DFT results

Ta₃W₄Mo (space group R3); r2SCAN; unit-cell edge length a 7.248 Å; unit-cell edge length c 8.887 Å
HfTi₃C₂As₂ (space group P3m1); r2SCAN; unit-cell edge length a 3.280 Å; unit-cell edge length c 11.96 Å
TaSnSe₂ (space group P6₃/mmc); HSE06 (remark: doubtful); density of states N(E) averaged over approximately EF ± 0.2 eV 0.332 states/eV per atom
HfZr₂ (space group P6/mmm), (10-10)-oriented surface, 12.9 Å film; HSE06; density of states N(E) averaged over approximately EF ± 0.2 eV 0.666 states/eV per atom
Nb₅W₄Al (space group P4/mmm), (101)-oriented surface, 6.4 Å film; r2SCAN; mean NN distance 2.640 Å; separation of the film's two opposite outermost atomic planes 5.563 Å; minimum interatomic distance 2.562 Å
TaW₂Mo₅ (space group P4₂/mmc); HSE06; theoretical band gap Eg 0.0 eV
Ti2Rh (space group I4/mmm), Mn substituting for Ti, 1 in 18; HSEsol; density of states N(E) averaged over approximately EF ± 0.4 eV 0.375 states/eV per atom; spin polarization P close to the Fermi level 10.26 %; maximum atom-resolved spin moment 4.052 Bohr magnetons
LiC₂HO₂ (space group P-1), (010)-oriented surface, 9.4 Å film; N12; surface energy 0.3 J/m^2
zinc diphosphide (space group Pna2₁), (010)-oriented surface, 7.6 Å film; r2SCAN+D3(BJ); theoretical band gap Eg 0.0 eV [measured: bulk ZnP2 (black modification (type 2)): band gap 1.6 eV (single crystal, 2 K, from C exciton series, E parallel to c)]
YTi₂Al₄ (space group I4/mmm), neutral Nᵢ, 28-atom cell; LDA; density of states N(E) averaged over approximately EF ± 0.4 eV 0.800 states/eV per atom
CaNi2Ga (space group P63/mmc), (10-10) surface, 3.5 Å film; r2SCAN (remark: doubtful); density of states N(E) averaged over approximately EF ± 0.2 eV 0.838 states/eV per atom
AuAg₂In (space group P4/mmm); LDA; density of states N(E) averaged over approximately EF ± 0.4 eV 0.320 states/eV per atom